Mg₆MnAs₂ (P6̄2m) was studied in HSE12s, where its calculated energy band gap equals 0.0 eV.
Within TASK, PbAl₂HfO₆ (Amm2) is found to have a calculated energy band gap of 5.1 eV.
BaSn₂Te₃ (P3̄m1) (+1.2% strain applied along the [0001] axis) was studied in PBE0, where its calculated energy band gap equals 1.4 eV.
Within HSE12s, In₂CuSb (Amm2) is found to have a calculated energy band gap of 0.0 eV.